compound; symmetry; system; method; remark; result
ordered Sn₀.₁Ge₀.₇Si₀.₂; Cm; point defect P_Ge (site 4 of 7), site fraction 1/21; PBE; doubtful: it includes the strain energy of another functional's geometry; substitution energy 0.53 eV
CdSe(001) surface; Fm3̄m; thickness t = 11.5 Å; PBEsol; doubtful; density of states within about 0.2 eV of the Fermi level 0.182 states/eV per atom